DFT results

Crystal	Space group	Case	expt.	Method	Remark	Electron affinity [eV]
MoSTe	-	isolated sheet	-	r2SCAN	doubtful	5.0
Bi3SbTe6	Pm	isolated sheet, 2 layers	-	HSE06@PBE	-	4.3
(110) beta-mercury(II) sulfide surface	-	10.4 Å film	-	PW91	-	4.8
CdO	F-43m	(110) surface, 7.3 Å film	-	PBEsol	-	5.1
(11-20) Al2AsBi surface	R3m	4.2 Å film	-	revPBE	-	3.4
SiH	P-3m1	isolated sheet, 2 layers	-	rev-vdW-DF2	-	3.2
(100) ordered Ge0.5Si0.5O2 surface	Pmn21	5.6 Å film	-	LDA	-	5.8
tin(II) oxide	Pmn21	isolated sheet, 3 layers	SnO (P4/nmm): electron affinity 3.8 eV (printed film about 4 nm thick, UPS)	HSE06@PBE	-	3.0